Simulation summary

| Formula | Case | Method | Remark | Ground-state q_Bader(C) [e] | QTAIM charge of C in the presence of the core hole, including the hole's charge [e] | Bader electron gain ΔN of the adsorbate in response to core ionization (overestimates the transferred charge) | max–min spread in initial-state C 1s chemical shifts among like atoms [eV] |
|---|---|---|---|---|---|---|---|
| hydroxylated (-111) surface of monoclinic ZrO2 with 4.5 bridging OH groups per nm² | C atom (in C7H11NZr; bonded to H, 2 C and Zr; one of 5 alike) of the adsorbed product of the step O-H* + O-Zr(C5H5)(NMe2)2* → (O)2Zr(C5H5)(NMe2)* + HNMe2 (earlier: ZrCp(NMe2)3 binds at O-H and loses NMe2 as HNMe2), coverage 0.75 × 10¹⁴ cm⁻² | r²SCAN on r²SCAN+rVV10 geometries | the product may have lower forms | -0.15 | -1.28 | 0.20 | 0.20 |